formula & symmetry & system & functional & result \\
\hline
TaNb3Ru5Co & Cm & - & GGA-PBEsol & density of states within about 0.4 eV of the Fermi energy 0.658 states/eV per atom; ΔH$_{mix}$ relative to Nb$_4$Ru$_5$Co (C2/m) and Ta$_4$Ru$_5$Co (C2/m) -2.339 meV per atom \\
RhNi$_3$Se$_8$ & P$\bar{3}$m1, no. 164 & neutral Se vacancy defect (VSe) (next to 2 Ni and 1 Rh), 36-atom cell & SG4 & density of states within about 0.4 eV of the Fermi energy 0.451 states/eV per atom \\
Ti5Ge3 & P-31m & Bi substituting for Ge, 1 in 18 & BEEF-vdW & density of states within about 0.4 eV of the Fermi energy 0.823 states/eV per atom \\
RuO2 & P42/mnm & Cd substituting for Ru, 6.25% Cd & GAM & density of states within about 0.4 eV of the Fermi energy 0.685 states/eV per atom \\
TiIr$_4$Zn$_2$Ga & P4/mmm, no. 123 & neutral Ga vacancy defect (VGa), 32-atom cell & r²SCAN & density of states within about 0.4 eV of the Fermi energy 0.339 states/eV per atom \\
PdCu$_2$Se$_4$ & Imma, no. 74 & neutral Cu-on-Se antisite (CuSe) (next to 2 Cu and 2 Pd), 28-atom cell & r2SCAN+D3(BJ)-ATM & density of states within about 0.4 eV of the Fermi energy 0.584 states/eV per atom \\
PdNiGe & P4/nmm & Au substituting for Pd, 25% Au & HSE12s & density of states within about 0.4 eV of the Fermi energy 0.306 states/eV per atom \\
Zr2N2Te & P-3m1 & neutral Te-on-Zr antisite, 30-atom cell & GGA-PBEsol & density of states within about 0.4 eV of the Fermi energy 0.125 states/eV per atom \\